Calculated properties

Calculations on trigonal TiSn3S5Se3 (P3m1) (-1.2% uniaxial strain along [1-100]) with PBE+D3(BJ) (remark: doubtful: the cells may differ in a second way, such as a distortion that only some of them made, so their differences needn't come from the stated change) yield an energy relative to the unstrained cell of 1.187 meV/atom. Calculations on Ca2Sc2CAs2 (P-6m2) (+2.4% uniaxial strain along [0001]) with PET-MAD-S 1.6 (machine-learned potential) yield an energy relative to the unstrained cell of 4.668 meV/atom and a uniaxial stress, positive in tension of 2.540 GPa.